Relaxed structures from a DFT study of Si2Cl6 adsorbed on amorphous HfO2 with 6.7 F per nm²

They can include metastable forms and reference structures, such as a clean host or a free molecule. Learned potentials proposed many of the starting structures, and made any amorphous part.

A slab (Cl6F8H6Hf28O55Si2), relaxed in r2SCAN+rVV10 with the first 49 atoms held:
105
Lattice="11.0452 0 0 -0.3012 10.8186 0 0 0 34" pbc="T T F"
H 3.936 6.808 5
O 4.146 7.473 5.655
H 0.503 1.544 6.021
H 2.618 3.776 6.006
O 1.034 0.885 6.479
O 1.971 3.436 6.627
H 6.892 8.544 6.691
O 1.544 9.102 6.869
O 9.528 8.735 7.066
Hf 3.057 7.979 7.209
H 4.377 10.627 7.22
O 2.018 6.307 7.3
O 4.565 9.685 7.311
O 6.901 8.257 7.61
Hf -0.088 9.996 7.559
O 10.165 4.413 7.75
Hf 2.333 1.742 7.914
O 4.261 1.958 7.916
Hf 1.026 4.792 7.981
H 6.879 6.044 7.958
O 9.872 0.572 8.287
O 6.962 5.309 8.578
O 7.571 2.533 8.751
Hf 8.725 8.243 8.782
O 1.72 0.124 8.932
Hf 5.617 9.168 9.042
O 1.548 3.061 9.13
Hf 8.717 4.309 9.109
O 3.958 7.954 9.117
Hf 5.618 2.347 9.356
O 9.403 6.454 9.389
O 10.53 9.066 9.431
O 5.564 0.263 9.567
Hf 8.797 1.012 9.78
O 7.66 9.826 9.836
O 0.983 5.385 9.872
O 5.046 4.194 9.951
O 6.887 7.56 9.973
O 9.74 2.813 10.215
Hf 6.206 5.764 10.69
O 1.466 8.172 10.661
Hf 0.733 10.249 10.7
Hf -0.152 6.857 10.828
Hf 0.517 3.438 10.92
O 7.726 4.499 10.956
O 4.279 2.079 11.061
O 6.846 1.814 11.203
Hf 3.387 7.977 11.179
O 5.192 9.052 11.168
O 9.959 0.184 11.259
O 0.984 1.502 11.354
O 4.182 6.146 11.361
O 10.293 5.043 11.611
O 2.778 10.196 11.581
Hf 5.156 0.314 11.65
Hf 7.388 8.708 11.74
Hf 4.03 3.963 11.805
O 9.412 8.122 11.804
O 2.043 4.107 12.188
O 6.866 6.835 12.392
O 6.701 10.46 12.516
Hf 7.382 3.171 12.62
O 5.768 4.379 12.652
O 0.424 9.902 12.727
O 0.398 6.857 12.928
Hf 10.739 1.07 12.991
O 2.968 8.1 13.234
O 8.803 1.779 13.31
O -0.047 3.15 13.253
O 3.781 2.747 13.536
O 4.436 0.149 13.556
Hf 10.286 5.129 13.594
O 8.297 4.741 13.768
Hf 10.133 8.617 13.754
Hf 2.227 10.118 13.758
O 7.883 8.678 13.889
O 1.533 1.194 14.037
O 6.433 1.873 14.078
Hf 1.907 3.32 14.127
Hf 7.823 0.203 14.193
Hf 7.497 6.625 14.255
O 9.543 10.515 14.341
O 3.298 5.209 14.366
Hf 1.891 6.862 14.394
O 9.491 6.827 14.614
F 5.466 7.158 14.717
O 0.834 5.03 14.846
Hf 4.612 1.64 14.915
O 0.948 8.621 14.864
F 3.336 0.026 15.641
F 5.234 3.638 15.628
F 6.187 10.648 15.684
Hf 4.625 5.563 15.761
F 2.877 2.688 15.876
F 6.773 5.651 15.952
F 3.135 7.083 16.062
Cl 8.503 1.686 16.756
Cl 8.332 8.58 17.13
F 4.217 5.258 17.593
Cl 5.233 1.616 17.76
Cl 5.052 8.605 17.785
Si 7.147 0.913 18.111
Si 6.847 9.384 18.285
Cl 7.676 1.72 19.897
Cl 7.26 8.923 20.22

A slab (Cl6F8H6Hf28O55Si2), relaxed in r2SCAN+rVV10 with the first 49 atoms held:
105
Lattice="11.0452 0 0 -0.3012 10.8186 0 0 0 34" pbc="T T F"
H 3.936 6.808 5
O 4.146 7.473 5.655
H 0.503 1.544 6.021
H 2.618 3.776 6.006
O 1.034 0.885 6.479
O 1.971 3.436 6.627
H 6.892 8.544 6.691
O 1.544 9.102 6.869
O 9.528 8.735 7.066
Hf 3.057 7.979 7.209
H 4.377 10.627 7.22
O 2.018 6.307 7.3
O 4.565 9.685 7.311
O 6.901 8.257 7.61
Hf -0.088 9.996 7.559
O 10.165 4.413 7.75
Hf 2.333 1.742 7.914
O 4.261 1.958 7.916
Hf 1.026 4.792 7.981
H 6.879 6.044 7.958
O 9.872 0.572 8.287
O 6.962 5.309 8.578
O 7.571 2.533 8.751
Hf 8.725 8.243 8.782
O 1.72 0.124 8.932
Hf 5.617 9.168 9.042
O 1.548 3.061 9.13
Hf 8.717 4.309 9.109
O 3.958 7.954 9.117
Hf 5.618 2.347 9.356
O 9.403 6.454 9.389
O 10.53 9.066 9.431
O 5.564 0.263 9.567
Hf 8.797 1.012 9.78
O 7.66 9.826 9.836
O 0.983 5.385 9.872
O 5.046 4.194 9.951
O 6.887 7.56 9.973
O 9.74 2.813 10.215
Hf 6.206 5.764 10.69
O 1.466 8.172 10.661
Hf 0.733 10.249 10.7
Hf -0.152 6.857 10.828
Hf 0.517 3.438 10.92
O 7.726 4.499 10.956
O 4.279 2.079 11.061
O 6.846 1.814 11.203
Hf 3.387 7.977 11.179
O 5.192 9.052 11.168
O 9.959 0.183 11.255
O 0.984 1.501 11.352
O 4.182 6.146 11.362
O 10.295 5.043 11.612
O 2.778 10.194 11.58
Hf 5.156 0.316 11.65
Hf 7.388 8.71 11.743
Hf 4.035 3.959 11.814
O 9.408 8.119 11.813
O 2.049 4.099 12.188
O 6.863 6.837 12.388
O 6.701 10.461 12.523
Hf 7.386 3.176 12.614
O 5.774 4.391 12.659
O 0.422 9.896 12.727
O 0.401 6.855 12.931
Hf 10.738 1.067 12.988
O 2.97 8.097 13.235
O 8.802 1.779 13.307
O -0.046 3.148 13.252
O 4.436 0.148 13.553
O 3.795 2.741 13.55
Hf 10.295 5.128 13.596
O 8.307 4.736 13.762
Hf 10.13 8.613 13.763
Hf 2.227 10.115 13.753
O 7.872 8.667 13.908
O 1.531 1.188 14.032
O 6.434 1.899 14.059
Hf 1.914 3.307 14.127
Hf 7.812 0.225 14.196
Hf 7.498 6.614 14.245
O 9.532 10.512 14.322
O 3.306 5.198 14.368
Hf 1.898 6.859 14.398
O 9.489 6.822 14.624
F 5.473 7.149 14.736
O 0.844 5.026 14.847
Hf 4.63 1.619 14.932
O 0.949 8.615 14.867
F 3.324 0.006 15.631
F 5.228 3.601 15.697
F 6.097 10.757 15.662
Hf 4.636 5.543 15.758
F 2.866 2.675 15.875
F 6.785 5.631 15.942
F 3.161 7.079 16.056
Cl 8.678 1.565 16.746
Cl 8.561 9.075 17.232
F 4.256 5.31 17.606
Cl 4.959 1.578 17.843
Cl 4.759 9.02 17.863
Si 8.228 0.017 18.045
Si 5.627 10.706 18.536
Cl 9.284 0.379 19.734
Cl 5.445 10.786 20.56

A slab (Cl6F8H6Hf28O55Si2), relaxed in r2SCAN+rVV10 with the first 49 atoms held:
105
Lattice="11.0452 0 0 -0.3012 10.8186 0 0 0 34" pbc="T T F"
H 3.936 6.808 5
O 4.146 7.473 5.655
H 0.503 1.544 6.021
H 2.618 3.776 6.006
O 1.034 0.885 6.479
O 1.971 3.436 6.627
H 6.892 8.544 6.691
O 1.544 9.102 6.869
O 9.528 8.735 7.066
Hf 3.057 7.979 7.209
H 4.377 10.627 7.22
O 2.018 6.307 7.3
O 4.565 9.685 7.311
O 6.901 8.257 7.61
Hf -0.088 9.996 7.559
O 10.165 4.413 7.75
Hf 2.333 1.742 7.914
O 4.261 1.958 7.916
Hf 1.026 4.792 7.981
H 6.879 6.044 7.958
O 9.872 0.572 8.287
O 6.962 5.309 8.578
O 7.571 2.533 8.751
Hf 8.725 8.243 8.782
O 1.72 0.124 8.932
Hf 5.617 9.168 9.042
O 1.548 3.061 9.13
Hf 8.717 4.309 9.109
O 3.958 7.954 9.117
Hf 5.618 2.347 9.356
O 9.403 6.454 9.389
O 10.53 9.066 9.431
O 5.564 0.263 9.567
Hf 8.797 1.012 9.78
O 7.66 9.826 9.836
O 0.983 5.385 9.872
O 5.046 4.194 9.951
O 6.887 7.56 9.973
O 9.74 2.813 10.215
Hf 6.206 5.764 10.69
O 1.466 8.172 10.661
Hf 0.733 10.249 10.7
Hf -0.152 6.857 10.828
Hf 0.517 3.438 10.92
O 7.726 4.499 10.956
O 4.279 2.079 11.061
O 6.846 1.814 11.203
Hf 3.387 7.977 11.179
O 5.192 9.052 11.168
O 9.871 0.177 11.325
O 0.942 1.464 11.31
O 4.19 6.142 11.366
Hf 5.157 0.315 11.645
O 10.29 5.054 11.593
O 2.741 10.174 11.559
Hf 4.031 3.957 11.827
O 9.414 8.094 11.832
Hf 7.428 8.746 11.757
O 2.048 4.089 12.191
O 6.864 6.883 12.412
Hf 7.385 3.169 12.615
O 6.646 10.45 12.59
O 5.79 4.389 12.658
O 0.345 9.889 12.741
Hf 10.739 1.085 12.971
O 0.398 6.868 12.952
O -0.054 3.131 13.105
O 3.001 8.069 13.218
O 8.774 1.684 13.385
O 4.379 0.157 13.509
O 3.784 2.747 13.544
Hf 10.304 5.095 13.57
O 8.306 4.71 13.731
Hf 2.215 10.083 13.715
O 1.583 1.154 13.918
Hf 10.174 8.536 13.85
O 7.99 8.78 13.92
O 6.398 1.911 14.023
Hf 1.888 3.253 14.144
Hf 7.509 6.584 14.241
Hf 7.667 0.278 14.289
O 3.354 5.171 14.376
Hf 1.961 6.816 14.394
O 9.481 6.741 14.562
O 9.776 10.639 14.684
O 0.873 5.016 14.783
F 5.537 7.147 14.839
O 1.017 8.603 14.847
Hf 4.568 1.584 14.933
F 6.032 0.066 15.587
F 2.953 10.808 15.608
F 5.207 3.484 15.802
Hf 4.67 5.475 15.791
F 2.894 2.603 15.858
F 6.801 5.474 15.858
Cl 10.823 2.354 16.01
F 3.202 7.044 16.047
Si 10.315 0.109 16.323
Cl 9.506 8.743 16.681
Cl 8.382 0.731 16.942
F 4.228 5.258 17.615
Cl 1.674 9.054 18.054
Si 0.505 10.703 18.133
Cl 1.983 1.487 18.521
Cl 10.226 10.531 19.682

A slab (Cl6F8H6Hf28O55Si2), relaxed in r2SCAN+rVV10 with the first 49 atoms held:
105
Lattice="11.0452 0 0 -0.3012 10.8186 0 0 0 34" pbc="T T F"
H 3.936 6.808 5
O 4.146 7.473 5.655
H 0.503 1.544 6.021
H 2.618 3.776 6.006
O 1.034 0.885 6.479
O 1.971 3.436 6.627
H 6.892 8.544 6.691
O 1.544 9.102 6.869
O 9.528 8.735 7.066
Hf 3.057 7.979 7.209
H 4.377 10.627 7.22
O 2.018 6.307 7.3
O 4.565 9.685 7.311
O 6.901 8.257 7.61
Hf -0.088 9.996 7.559
O 10.165 4.413 7.75
Hf 2.333 1.742 7.914
O 4.261 1.958 7.916
Hf 1.026 4.792 7.981
H 6.879 6.044 7.958
O 9.872 0.572 8.287
O 6.962 5.309 8.578
O 7.571 2.533 8.751
Hf 8.725 8.243 8.782
O 1.72 0.124 8.932
Hf 5.617 9.168 9.042
O 1.548 3.061 9.13
Hf 8.717 4.309 9.109
O 3.958 7.954 9.117
Hf 5.618 2.347 9.356
O 9.403 6.454 9.389
O 10.53 9.066 9.431
O 5.564 0.263 9.567
Hf 8.797 1.012 9.78
O 7.66 9.826 9.836
O 0.983 5.385 9.872
O 5.046 4.194 9.951
O 6.887 7.56 9.973
O 9.74 2.813 10.215
Hf 6.206 5.764 10.69
O 1.466 8.172 10.661
Hf 0.733 10.249 10.7
Hf -0.152 6.857 10.828
Hf 0.517 3.438 10.92
O 7.726 4.499 10.956
O 4.279 2.079 11.061
O 6.846 1.814 11.203
Hf 3.387 7.977 11.179
O 5.192 9.052 11.168
O 9.962 0.181 11.252
O 0.983 1.499 11.355
O 4.18 6.145 11.36
O 10.298 5.04 11.613
O 2.768 10.19 11.585
Hf 5.17 0.325 11.653
Hf 4.036 3.959 11.816
O 9.405 8.119 11.825
Hf 7.389 8.707 11.753
O 2.049 4.095 12.193
O 6.863 6.836 12.388
O 6.703 10.456 12.546
Hf 7.39 3.187 12.597
O 5.775 4.406 12.654
O 0.411 9.888 12.733
O 0.406 6.85 12.936
Hf 10.736 1.06 12.989
O 2.976 8.085 13.237
O 8.795 1.774 13.281
O -0.043 3.139 13.26
O 4.434 0.125 13.547
O 3.8 2.73 13.544
Hf 10.306 5.125 13.6
Hf 2.225 10.105 13.749
O 8.317 4.726 13.755
Hf 10.119 8.611 13.78
O 7.865 8.65 13.927
O 1.534 1.172 14.035
O 6.409 1.923 13.974
Hf 1.921 3.294 14.132
Hf 7.79 0.268 14.209
Hf 7.495 6.593 14.243
O 9.509 10.522 14.334
O 3.318 5.158 14.386
Hf 1.911 6.85 14.406
O 9.489 6.809 14.623
O 0.856 5.019 14.85
F 5.481 7.109 14.77
Hf 4.64 1.599 14.918
O 0.955 8.603 14.87
F 3.351 0.008 15.647
F 6.344 0.172 15.698
F 5.227 3.508 15.801
Hf 4.643 5.487 15.783
F 2.877 2.626 15.875
F 6.787 5.553 15.921
F 3.181 7.048 16.056
Cl 8.736 2.391 16.292
Cl 8.588 9.156 17.225
Cl 0.704 0.066 17.377
F 4.242 5.279 17.625
Si 8.754 1.726 18.247
Si 9.668 10.557 18.266
Cl 6.841 1.463 18.859
Cl 9.684 3.132 19.37
Cl 9.903 9.907 20.173

A slab (Cl6F8H6Hf28O55Si2), relaxed in r2SCAN+rVV10 with the first 49 atoms held:
105
Lattice="11.0452 0 0 -0.3012 10.8186 0 0 0 34" pbc="T T F"
H 3.936 6.808 5
O 4.146 7.473 5.655
H 0.503 1.544 6.021
H 2.618 3.776 6.006
O 1.034 0.885 6.479
O 1.971 3.436 6.627
H 6.892 8.544 6.691
O 1.544 9.102 6.869
O 9.528 8.735 7.066
Hf 3.057 7.979 7.209
H 4.377 10.627 7.22
O 2.018 6.307 7.3
O 4.565 9.685 7.311
O 6.901 8.257 7.61
Hf -0.088 9.996 7.559
O 10.165 4.413 7.75
Hf 2.333 1.742 7.914
O 4.261 1.958 7.916
Hf 1.026 4.792 7.981
H 6.879 6.044 7.958
O 9.872 0.572 8.287
O 6.962 5.309 8.578
O 7.571 2.533 8.751
Hf 8.725 8.243 8.782
O 1.72 0.124 8.932
Hf 5.617 9.168 9.042
O 1.548 3.061 9.13
Hf 8.717 4.309 9.109
O 3.958 7.954 9.117
Hf 5.618 2.347 9.356
O 9.403 6.454 9.389
O 10.53 9.066 9.431
O 5.564 0.263 9.567
Hf 8.797 1.012 9.78
O 7.66 9.826 9.836
O 0.983 5.385 9.872
O 5.046 4.194 9.951
O 6.887 7.56 9.973
O 9.74 2.813 10.215
Hf 6.206 5.764 10.69
O 1.466 8.172 10.661
Hf 0.733 10.249 10.7
Hf -0.152 6.857 10.828
Hf 0.517 3.438 10.92
O 7.726 4.499 10.956
O 4.279 2.079 11.061
O 6.846 1.814 11.203
Hf 3.387 7.977 11.179
O 5.192 9.052 11.168
O 9.941 0.185 11.27
O 0.979 1.486 11.342
O 4.19 6.141 11.367
Hf 5.182 0.321 11.643
O 10.284 5.052 11.598
O 2.768 10.182 11.572
Hf 7.392 8.706 11.749
Hf 4.049 3.955 11.836
O 9.401 8.122 11.826
O 2.064 4.09 12.177
O 6.864 6.835 12.389
O 6.718 10.458 12.533
Hf 7.408 3.177 12.605
O 5.787 4.377 12.678
O 0.409 9.891 12.729
O 0.398 6.854 12.927
Hf 10.736 1.06 12.989
O -0.041 3.152 13.159
O 2.975 8.087 13.232
O 8.807 1.769 13.337
O 4.435 0.121 13.521
O 3.779 2.719 13.619
Hf 10.29 5.135 13.583
Hf 2.227 10.096 13.737
O 8.309 4.731 13.761
Hf 10.132 8.607 13.779
O 7.855 8.663 13.943
O 1.55 1.178 14.013
O 6.436 1.886 13.988
Hf 1.879 3.297 14.102
Hf 7.805 0.226 14.215
Hf 7.486 6.6 14.248
O 3.313 5.171 14.329
Hf 1.916 6.835 14.395
O 9.529 10.508 14.36
O 9.482 6.815 14.619
F 5.442 7.069 14.731
O 0.838 5.023 14.817
Hf 4.687 1.547 14.912
O 0.954 8.599 14.862
F 6.27 0.056 15.631
F 3.053 10.772 15.615
F 10.774 2.44 15.73
F 5.328 3.519 15.714
Hf 4.641 5.448 15.762
F 6.789 5.603 15.939
F 3.143 6.985 16.07
Cl 2.749 2.753 16.465
Cl 8.432 1.354 16.993
Si 10.426 1.868 17.182
Cl 0.45 0.217 17.573
F 4.373 5.338 17.639
Cl 9.557 5.16 17.683
Si 10.484 3.653 18.691
Cl 1.284 4.229 19.264
Cl 9.383 3.105 20.308
